Calculated properties

cubic ordered In0.25Al0.75P (P-43m, cubic), Al-site Pd, an ordered alloy / G₀W₀@r2SCAN + r2SCAN relaxation energies (remark: less sure for a partly filled d or f shell; the host's gap may be too narrow; not converged with the cell's size; not checked against measurements) / (+/0) donor level above the valence band 0.67 eV
beta-gallia, O-site P, on the O site with 3 Ga neighbours at a mean 1.91 Å, net spin 0 μB at charge +3 and 1 μB at charge +2, in a metastable form at charge +3 / DD-r2SCAN (remark: it has rearranged away from the named sites; one charge is never the lowest (negative U)) / (3+/2+) triple donor level above the valence band 3.46 eV / (3+/2+) triple donor level below the conduction band 2.08 eV
monoclinic hafnium dioxide, interstitial Fe / hybrid DFT (HSE06) (remark: a lower state may be missing; less sure for a partly filled d or f shell; a charge may not be stable; the carriers may be the host's own; the host's gap may be too narrow; this method missed its lab check) / (4+/3+) transition level above the valence band 0.15 eV
monoclinic ordered Ga0.125Al0.875N (Cm, monoclinic), Ga-site Ir, an ordered alloy / hybrid DFT (HSE06) (remark: spin-orbit coupling matters here, and is left out; less sure for a partly filled d or f shell; the host's gap may be too narrow) / (-/2-) double acceptor level above the valence band 4.26 eV / (-/2-) double acceptor level below the conduction band 0.97 eV
adjacent phosphorus substituents on two selenium sites of the same plane in free-standing monolayer 2H-WSe2 / r2SCAN+rVV10 with spin–orbit coupling (remark: such values missed their lab check) / (-/2-) double acceptor level above the valence band 1.19 eV / (-/2-) double acceptor level below the conduction band 0.22 eV / Fermi-level position of the -1/-2 charge-state transition, with the vacuum level as zero -3.90 eV
ordered Hf0.5Zr0.5O2 (Pc, monoclinic), O-site C, on the O site with 1 Hf + 2 Zr neighbours at a mean 2.11 Å, net spin 0 μB at charge 0 and 1 μB at charge -1, in a metastable form at charge -1 / HISS (remark: one charge is never the lowest (negative U); this method missed its lab check) / (0/-) acceptor level above the valence band 3.70 eV / (0/-) acceptor level below the conduction band 2.80 eV
vanadium on Mo's site in free-standing monolayer MoSi2N4 / r2SCAN+rVV10 with spin–orbit coupling (remark: such values missed their lab check) / (0/-) acceptor level above the valence band 0.52 eV / (0/-) acceptor level below the conduction band 1.38 eV / Fermi-level position of the 0/-1 charge-state transition, with the vacuum level as zero -4.95 eV
wurtzite GaN (P63mc), Mg on Ga's site next to a vacancy of Ga, net spin 1 μB at charge +1 and 0 μB at charge 0 / hybrid DFT (HSE06) / (+/0) donor level above the valence band 1.07 eV / (+/0) donor level below the conduction band 2.14 eV
rutile GeO2 (P42/mnm), Zn on Ge's site, net spin 1 μB at charge -1 and 0 μB at charge -2 / DFT (r2SCAN) (remark: this method missed its lab check) / (-/2-) double acceptor level above the valence band 0.60 eV / (-/2-) double acceptor level below the conduction band 1.90 eV
OH on S's site in free-standing monolayer MoSSe (Janus 2H) / r2SCAN+rVV10 (remark: such values missed their lab check) / (+/0) donor level above the valence band 1.18 eV / (+/0) donor level below the conduction band 0.48 eV / Fermi-level position of the +1/0 charge-state transition, with the vacuum level as zero -4.70 eV
Cl_S in free-standing monolayer penta-PdS2 / dielectric-dependent range-separated hybrid r2SCAN (remark: a charge is only barely stable; such values missed their lab check) / (+/0) donor level above the valence band 0.11 eV / (+/0) donor level below the conduction band 2.65 eV / Fermi-level position of the +1/0 charge-state transition, with the vacuum level as zero -6.42 eV
alpha-quartz silicon dioxide (P3221, trigonal), defect pair of an O self-interstitial and Si-site Zr, net spin 1 μB at charge -1 and 0 μB at charge -2, in a metastable form at charge -2 / HISS (remark: this method missed its lab check) / (-/2-) double acceptor level above the valence band 5.01 eV / (-/2-) double acceptor level below the conduction band 3.96 eV
zinc blende aluminium antimonide, Al-site Pt / DD-RSH-CAM (remark: spin-orbit coupling matters here, and is left out; less sure for a partly filled d or f shell) / (+/0) donor level above the valence band 0.31 eV / (+/0) donor level below the conduction band 1.48 eV / (0/-) acceptor level above the valence band 0.69 eV / (0/-) acceptor level below the conduction band 1.10 eV / (-/2-) double acceptor level above the valence band 1.25 eV / (-/2-) double acceptor level below the conduction band 0.54 eV
4H-carborundum (P63mc, hexagonal), defect pair of Si-site Mg and Si-site B, in its lowest form at each charge / DFT (r2SCAN) (remark: the spin is unsure; not checked against measurements) / (-/2-) double acceptor level above the valence band 0.87 eV / pressure coefficient of the (-1/-2) transition level relative to the valence band maximum 3 meV/GPa / pressure coefficient of EC − ε(-1/-2) 0 meV/GPa
Te interstitial within a freestanding 2H-WTe2 monolayer / r2SCAN+rVV10 with spin–orbit coupling (remark: the same atoms are lower as another defect; such values missed their lab check) / (+/0) donor level above the valence band 0.08 eV / (0/-) acceptor level below the conduction band -0.02 eV
2H-aluminium nitride, Al-site Au, net spin 1 μB at charge -1 and 0 μB at charge -2 / DD-r2SCAN / (-/2-) double acceptor level above the valence band 3.25 eV / (-/2-) double acceptor level below the conduction band 3.40 eV
3R-MoS2 (R3m), interstitial K / r2SCAN+rVV10 with HSE06 band edges + a hydrogenic model with r2SCAN's band mass (remark: a lower state may be missing) / (+/0) donor level above the valence band 1.35 eV / (+/0) donor level below the conduction band 0.08 eV
alpha-Al2O3 (R-3c), vanadium (V, which isn't a vacancy) on Al's site, in its lowest form at each charge / DFT (r2SCAN) (remark: not checked against measurements) / (0/-) acceptor level above the valence band 4.36 eV / pressure coefficient of the (0/-1) transition level relative to the valence band maximum 17 meV/GPa / pressure coefficient of EC − ε(0/-1) 33 meV/GPa
cubic ordered Ga0.75Al0.25P (P-43m, cubic), Ga-site Rh, an ordered alloy / r2SCAN with HSE06 band edges (remark: less sure for a partly filled d or f shell; a lower state may be missing) / (+/0) donor level above the valence band 0.67 eV / (+/0) donor level below the conduction band 1.62 eV / (0/-) acceptor level above the valence band 1.19 eV / (0/-) acceptor level below the conduction band 1.10 eV
MgZn3Se4 (P-43m), Sb on Se's site, an ordered alloy / G₀W₀@r2SCAN + r2SCAN relaxation energies (remark: the host's gap may be too narrow; not converged with the cell's size; not checked against measurements) / (0/-) acceptor level above the valence band 1.53 eV
zircon-type hafnium orthosilicate, Hf-site Mn, net spin 4 μB at charge +1 and 3 μB at charge 0 / DFT (r2SCAN) (remark: the spin is unsure; this method missed its lab check) / (+/0) donor level above the valence band 0.05 eV / (+/0) donor level below the conduction band 5.94 eV
interstitial Ta in organosilicate glass (SiCOH) with a CH3/Si ratio of 2/3, mean over cells' lowest sites / DD-PBE0 on r2SCAN geometries (remark: not checked against measurements; the glass is a bond-switching model) / (2+/+) double donor level above the valence band 4.21 eV / (+/0) donor level above the valence band 5.68 eV
ZB gallium(III) arsenide, defect pair of a missing As atom and As-site Se, net spin 0 μB at charge +2 and 1 μB at charge +1 / hybrid DFT (HSE06) (remark: one charge is never the lowest (negative U); the pair isn't bound at some charges) / (2+/+) double donor level above the valence band 0.59 eV / (2+/+) double donor level below the conduction band 0.76 eV
zincite (zinc(II) oxide), Zn-site Ir, net spin 1 μB at charge +2 and 2 μB at charge +1 / hybrid DFT (HSE06) / (2+/+) double donor level above the valence band 1.51 eV / (2+/+) double donor level below the conduction band 1.03 eV
rhombohedral lead zirconate titanate 50/50 (Pb2ZrTiO6) (R3m, rhombohedral), interstitial Co / hybrid DFT (HSE06) (remark: a lower state may be missing; less sure for a partly filled d or f shell; an unsure finite-size correction; the host's gap is unsure; this method missed its lab check) / (5+/3+) transition level above the valence band 0.31 eV / (5+/3+) transition level below the conduction band 3.61 eV
α-arsenic(III) telluride (C2/m, monoclinic), As-site Ti, on the 4i site with 6 Te neighbours at a mean 2.87 Å / r2SCAN+rVV10 with HSE06 band edges (remark: spin-orbit coupling matters here, and is left out; less sure for a partly filled d or f shell; this method missed its lab check) / (+/0) donor level above the valence band 0.60 eV / (+/0) donor level below the conduction band 0.16 eV
rutile SnO2 (P42/mnm), Sc on Sn's site, net spin 1 μB at charge 0 and 0 μB at charge -1 / DD-r2SCAN / (0/-) acceptor level above the valence band 1.24 eV / (0/-) acceptor level below the conduction band 2.75 eV
lead interstitial in hydrogenated silicon nitride glass (SiN:H), 20 at.% hydrogen, mean over cells' lowest sites / DD-PBE0 on r2SCAN geometries (remark: not checked against measurements; the glass is a bond-switching model; the guest binds to a flaw of the glass in some cells) / (4+/2+) transition level above the valence band 0.88 eV / (2+/0) transition level above the valence band 2.88 eV
rutile titania (P42/mnm, tetragonal), Ti-site Ir, net spin 3 μB at charge +2 and 2 μB at charge +1 / hybrid DFT (HSE06) (remark: depends on the cell's size) / (2+/+) double donor level above the valence band 1.02 eV / (2+/+) double donor level below the conduction band 2.40 eV
Ni interstitial in a-SiBCN with 8% H, mean over cells' lowest sites / DD-PBE0 on r2SCAN geometries (remark: not checked against measurements; the glass is a bond-switching model; the guest binds to a flaw of the glass in some cells; charge or spin leaves the guest in some cells) / (+/0) donor level above the valence band 2.07 eV
Si_Ge point defect in unsupported puckered 2D GeS / rev-vdW-DF2 (remark: its spin or shape changed in this method; such values missed their lab check) / (2+/+) double donor level above the valence band -0.28 eV / (2+/+) double donor level below the conduction band 1.93 eV / Fermi-level position of the +2/+1 charge-state transition, with the vacuum level as zero -5.44 eV
zinc blende gallium(III) phosphide, P-site Ge, net spin 1 μB at charge 0 and 0 μB at charge -1 / hybrid DFT (HSE06) / (0/-) acceptor level above the valence band 0.28 eV / (0/-) acceptor level below the conduction band 1.98 eV [experiment: GaP (F-43m): defect level above the valence band = 257 meV (for Ge, acceptor)]